DFT results

PBEsol on rescaled r2SCAN geometries run on Au (space group Fm-3m), freestanding 0.24-nm-thick (111)-oriented thin film, 1 atomic layer, 300 K, current along [1-21] (remark: not checked against measurements) finished: ballistic conductance per unit width = 2.88 G₀/nm, ballistic conductance per unit cross-sectional area = 0.948 ×10¹⁵ S/m², ballistic conductance per unit area relative to bulk = 1.07, conductivity normalised by its bulk value at the same constant τ = 1.32
harmonic transition-state theory on rev-vdW-DF2 run on HCO* -> CH* + O* on PtSi(011) with Si termination, in the b < a < c setting (remark: this method missed its lab check on barriers; the surface itself rearranges) finished: log10 of the reverse reaction rate per site in s⁻¹ at unit coverages and 300 °C = 3.9
r2SCAN + spin-orbit coupling run on AuCu3-type YIn3 (space group Pm-3m) (remark: not checked against measurements) finished: areal ballistic conductance for transport normal to the (001) plane = 0.657 ×10¹⁵ S/m², areal ballistic conductance for transport normal to the (110) plane = 0.657 ×10¹⁵ S/m², areal ballistic conductance for transport normal to the (111) plane = 0.645 ×10¹⁵ S/m², direction-averaged specific Sharvin conductance = 0.658 ×10¹⁵ S/m²
r2SCAN with HSE06 band edges run on zinc-blende ZnSe, Cr at the Zn position, with the pure elements as reservoirs (remark: not checked against measurements) finished: formation energy with the Fermi level at midgap = 1.13 eV, stable charge state q at midgap E_F = 0.00 e
LAK ΔSCF on r2SCAN geometries run on amorphous InGaO_x (In/Ga = 3/1), O atom (neighbours Ga at 1.81 Å (which has 4 O), In at 2.06 Å (5 O), In at 2.37 Å (6 O); 2.35 Å from the defect) at interstitial H (charge -1; as H on metal; nearest metals In at 1.8 Å, In at 2.0 Å, Ga at 2.8 Å, In at 3.0 Å and Ga at 3.1 Å) (remark: not checked against measurements; a learned potential made the glass; usually not the lowest form at this charge; without the cell's charged background, about 0.2 eV higher per unit of positive charge) finished: XPS chemical shift ΔE_b of the O 1s level relative to its mean in the defect-free film = -0.57 eV
B3LYP-D4/C-PCM run on first transition state in the aqueous cleavage of the Si-Si bond of SiH2-SiH2 in the ring SiH2(SiH2)3 (a cluster model of amorphous silicon) by OH⁻, 3 further explicit waters, etchant at 1 mol/L, direct path with no adduct; at this point: Si-O forms and Si-Si breaks finished: internuclear distance of the scissile Si–Si bond to the leaving group = 2.400 Å, abs(ν_imag) = 89 cm-1, forming Si–O bond distance = 2.686 Å, angle of the bond being formed to the leaving-group bond = 171 degrees
CCSD(T)//ωB97X-D3(BJ) run on capture of a free electron by vapor-phase SiH3(SH) with dissociation to SiH3⁻ + SH (remark: not checked against measurements) finished: minimum energy thermochemically required for the reaction at 0 K = 2.32 eV
DFT-r2SCAN run on amorphous mixed oxide of indium, gallium and zinc in the atomic proportions 2:1:1, O atom (bonded to 2 In and 1 Ga; 3.71 Å from the defect) at interstitial H (charge +1; as a hydroxyl; nearest metals Zn at 2.3 Å, Zn at 2.3 Å, In at 2.6 Å, Ga at 2.8 Å and In at 3.0 Å) (remark: not checked against measurements; a learned potential made the glass; without the cell's charged background, about 0.2 eV higher per unit of positive charge; with the core hole its sign may differ) finished: initial-state ΔBE(O 1s) vs. the O mean in the defect-free film = -0.56 eV, initial-state O 1s core-level shift (CLS) from the same atom's binding energy in the pristine structure = 0.07 eV
LAK on r2SCAN geometries run on amorphous mixed oxide of indium, gallium and zinc in the atomic proportions 3:1:1, Zn atom (bonded to 4 O; 3.60 Å from the defect) at an O vacancy (charge 0; the missing O was bonded to 3 In; nearest metals In at 1.7 Å, In at 1.8 Å, In at 2.2 Å, In at 3.2 Å and Ga at 3.6 Å) (remark: such values missed their lab check; a learned potential made the glass) finished: ⁶⁷Zn C_Q = 23.0 MHz
rev-vdW-DF2 run on 4-layer stack of InSe in AbbA BccB CaaC BccB stacking, sites lettered from the bottom, anions in capitals (remark: not checked against measurements) finished: valence band edge E_v relative to the vacuum above the top surface = -5.627 eV, conduction band edge E_c relative to the vacuum level on the upper side = -5.037 eV
rev-vdW-DF2//r2SCAN+rVV10 run on clean Cu(111), reaction Hf(NMe2)4 → C8H23HfN4* + H* (by C-H scission; Hf(NMe2)4 = tetrakis(dimethylamido)hafnium) at a full inhibitor layer of methanethiol (bound by MeSH → CH3S* + ½ H2; 6.1 per nm²), less one molecule per cell,, 1.48 nm² cell (remark: not checked against measurements; a product has no bond to the surface, and might desorb; the inhibitors move aside, over an unknown barrier) finished: reaction energy before product desorption, relative to the separated reactants = 0.16 eV
LC-ωPBE-D3(BJ)/SMD//B3LYP-D4 run on breaking of the Si-N bond by F⁻(aq) in silicon nitride modeled as the cluster SiH(OH)2-NHSiH3, 3 further explicit waters, etchant at 1 mol/L, an alternative to the lowest path found, associative path (remark: this method missed its lab check; ωB97M-V's Si-N barriers are far below those from measured etch rates) finished: Gibbs free energy of activation ΔG‡ at 25 °C for the greatest climb from the reactants or any previously reached minimum = 71.1 kJ mol⁻¹
DFT-r2SCAN run on amorphous In-Ga-Zn oxide (In:Ga:Zn = 2:2:1), In atom (bonded to 6 O; 2.61 Å from the defect) at interstitial H (charge +1; as a hydroxyl; nearest metals Ga at 2.3 Å, Ga at 2.5 Å, Ga at 2.5 Å, In at 2.6 Å and Zn at 3.0 Å) (remark: not checked against measurements; a learned potential made the glass; without the cell's charged background, about 0.2 eV higher per unit of positive charge; with the core hole its sign may differ) finished: initial-state ΔBE(In 1s) vs. the In mean in the defect-free film = 0.12 eV, initial-state In 1s core-level shift (CLS) from the same atom's binding energy in the pristine structure = 0.14 eV
PBE0-D3(BJ)/SMD//B3LYP-D4 run on aqueous cleavage of the Si-O bond of Si(OH)2(O⁻)-OSiH3 (a cluster model of SiO2 in an alkali) by acid hydrolysis with H3O⁺, 3 further explicit waters, etchant at 1 mol/L, associative path (remark: this method missed its lab check) finished: Gibbs free energy of the reactant complex relative to the separated reactants at 25 °C = -69.1 kJ mol⁻¹, Gibbs energy of activation Δ‡G for TS1 measured from the isolated reactants (formation of the Si-O bond, 25 °C) = -17.6 kJ mol⁻¹, Gibbs energy change from the separated reactants to the first intermediate (adduct) at 25 °C = -20.1 kJ mol⁻¹, relative Gibbs energy of the adduct INT2 (25 °C, separated reactants as zero) = 4.2 kJ mol⁻¹, Gibbs free energy of the product complex relative to the separated reactants at 25 °C = -55.1 kJ mol⁻¹
optB86b-vdW on r2SCAN geometries run on Ti3SiC2 (space group P63/mmc) finished: formation energy (against diamond) = -0.93 eV per atom
DFT-HSE06 run on InGaZnO4 (indium gallium zinc oxide) (space group P2/m), Au at the Ga position, with its cations ordered, in its lowest form at each charge (remark: the supercell may bias an open shell's anisotropy; not checked against measurements) finished: formation energy change ΔE_form at the VBM for defect charge -1 and a -1.5% hydrostatic change in cell volume = 165 meV, formation energy change ΔE_form at the VBM for defect charge -1 and a +1.5% hydrostatic change in cell volume = -165 meV, ΔE_form (-2% biaxial strain, (001) plane, q = -1, E_F at VBM) = 421 meV, ΔE_form (+2% biaxial strain, (001) plane, q = -1, E_F at VBM) = -391 meV, ΔE^f (q = -1, E_F = E_v, σ ∥ [100], ε = -1%) = 26 meV, ΔE^f (q = -1, E_F = E_v, σ ∥ [100], ε = +1%) = -40 meV